Simulation summary

[optB88-vdW//rev-vdW-DF2] *Rh(CH2CHCH2)(CO)2 → *Rh(CH2CHCH)(CO)2 + *H on the Al/Rh-terminated RhAl(110) facet (remark: the same calculation in rev-vdW-DF2 missed its lab check): activation barrier from the adsorbed reactant = 1.19 eV, energy of the transition state relative to the gas-phase reactant = -1.70 eV
[r2SCAN+rVV10//rev-vdW-DF2] the reaction BOC(CH3)(CHC(CH3)(O))* → acac* + B* on Ir(211), acac: acetylacetonate (remark: the same calculation in rev-vdW-DF2 missed its lab check): activation barrier from the adsorbed reactant = 1.14 eV
[rev-vdW-DF2] the reaction RuH2(PF3)3* → RuH(PF3)3* + H* on Ru(0001) (remark: this method missed its lab check): activation barrier from the adsorbed reactant = 0.13 eV
[rev-vdW-DF2] reaction Mo((CH3)3CN)2(HN(CH3)2)(N(CH3)2)N* → Mo((CH3)3CN)2(N(CH3)2)N* + HN(CH3)2* on Mo/N-terminated β-Mo2N(001) (remark: this method missed its lab check; only an estimate, as no saddle converged; the top lies below the separated reactants or products): activation barrier from the adsorbed reactant = -0.04 eV
[RPBE//rev-vdW-DF2] NH2N(ads) → NH2(ads) + N(ads) on the W(110) surface: activation barrier from the adsorbed reactant = 0.40 eV
[r2SCAN+rVV10//rev-vdW-DF2] COOH_ads → CO2_ads + H_ads on silicon-terminated TaSi2(10-12) (remark: the same calculation in rev-vdW-DF2 missed its lab check): activation barrier from the adsorbed reactant = 0.80 eV
[RPBE//rev-vdW-DF2] the reaction CH3CH* → CH3C* + H* on Si-terminated PtSi(011) (axes b < a < c): activation barrier from the adsorbed reactant = 1.57 eV
[RPBE//rev-vdW-DF2] *CHCHCHC → *CCHCHC + *H on the Al/Ir-terminated IrAl(110) facet: activation barrier from the adsorbed reactant = 0.45 eV
[RPBE//rev-vdW-DF2] the reaction C2H2* → CHC* + H* on Pt(111): activation barrier from the adsorbed reactant = 1.39 eV, energy of the transition state relative to the gas-phase reactant = -0.52 eV
[optB88-vdW//rev-vdW-DF2] reaction CH2NH2* → CH2* + NH2* on Al-terminated γ-TiAl(110) (remark: the same calculation in rev-vdW-DF2 missed its lab check): activation barrier from the adsorbed reactant = 0.82 eV
[rev-vdW-DF2] *Hf(NH2)Cl3 → *Hf(NH2)Cl2 + *Cl on the Hf/N-terminated HfN(100) facet (remark: this method missed its lab check; the program warned about an electronic state): activation barrier from the adsorbed reactant = 1.18 eV
[r2SCAN+rVV10//rev-vdW-DF2] *CH3NCH → *CH3NC + *H on the Co/Si-terminated CoSi(100) facet (remark: the same calculation in rev-vdW-DF2 missed its lab check; the slab's lower magnetic state isn't used): activation barrier from the adsorbed reactant = 0.99 eV
[optB88-vdW//rev-vdW-DF2] CH2CH_ads → C2H2_ads + H_ads on silicon-terminated NbSi2(10-12) (remark: the same calculation in rev-vdW-DF2 missed its lab check; the barrier may be far too high, as the path may not begin at the reactant's lowest pose): activation barrier from the adsorbed reactant = 0.66 eV
[RPBE//rev-vdW-DF2] the reaction SiHF3* → SiHF2* + F* on Si-terminated C54-TiSi2(111) (remark: a pose with a barely broken bond is lower; a lower path, on which other bonds change too, may exist): activation barrier from the adsorbed reactant = 1.43 eV
[r2SCAN+rVV10//rev-vdW-DF2] *CH3C(CH)CH2 → *CH3C(CH)CH + *H on the Al/Ni-terminated NiAl(110) facet (remark: the same calculation in rev-vdW-DF2 missed its lab check): activation barrier from the adsorbed reactant = 0.66 eV
[r2SCAN+rVV10//rev-vdW-DF2] CH2CHCH(CH2)O(ads) → CH2CHCHCH2(ads) + O(ads) on the Mo(110) surface (remark: the same calculation in rev-vdW-DF2 missed its lab check): activation barrier from the adsorbed reactant = 0.11 eV
[optB88-vdW//rev-vdW-DF2] the reaction SiI2CH2CHCH2* → CH2CHCH2* + SiI2* on Si-terminated MnP-type RhSi(011) (axes b < a < c) (remark: the same calculation in rev-vdW-DF2 missed its lab check; the barrier may be far too high, as the path may not begin at the reactant's lowest pose): activation barrier from the adsorbed reactant = 0.56 eV
[rev-vdW-DF2] dissociation step *CCCCC → *CCC + *C2 on the (211) facet of Rh (remark: this method missed its lab check): activation barrier from the adsorbed reactant = 0.93 eV
[r2SCAN+rVV10//rev-vdW-DF2] the reaction Ir(acac)(CO)2* → Ir(CH3C(O)CHC(CH2)O)(CO)2* + H* on Si-terminated IrSi(011) (axes b < a < c), acac: acetylacetonate (remark: the same calculation in rev-vdW-DF2 missed its lab check): activation barrier from the adsorbed reactant = 0.35 eV, energy of the transition state relative to the gas-phase reactant = -3.00 eV
[r2SCAN+rVV10//rev-vdW-DF2] SiCl3OH(a) → SiCl3(a) + OH(a) at the Si-terminated Mo3Si(110) surface (remark: the same calculation in rev-vdW-DF2 missed its lab check; the barrier may be too low, as DFT didn't follow the whole path; DFT didn't follow the whole path): activation barrier from the adsorbed reactant = 0.45 eV, energy of the transition state relative to the gas-phase reactant = -0.20 eV
[RPBE//rev-vdW-DF2] reaction TaH(Cp)* → Ta(Cp)* + H* on N-terminated ε-TaN(10-11): activation barrier from the adsorbed reactant = 0.56 eV
[optB88-vdW//rev-vdW-DF2] reaction CH3Cl* → CH3* + Cl* on Si-terminated ZrSi2(021) (axes c < a < b) (remark: the same calculation in rev-vdW-DF2 missed its lab check): activation barrier from the adsorbed reactant = 0.44 eV, energy of the transition state relative to the gas-phase reactant = -0.06 eV
[optB88-vdW//rev-vdW-DF2] the reaction Co(CH3CH(CH2)CH3)(tmeda)Cl* → Co(tmeda)Cl* + CH3CH(CH2)CH3* on Al/Co-terminated CoAl(110), tmeda: tetramethylethylenediamine (remark: the same calculation in rev-vdW-DF2 missed its lab check; a bond is so stretched that an adsorbate may be little more than its pieces; the barrier may be far too high, as the path may not begin at the reactant's lowest pose): activation barrier from the adsorbed reactant = 0.71 eV
[RPBE//rev-vdW-DF2] the reaction CCHCHCHC* → CHCHCHC* + C* on Al-terminated θ-CuAl2(001): activation barrier from the adsorbed reactant = 1.38 eV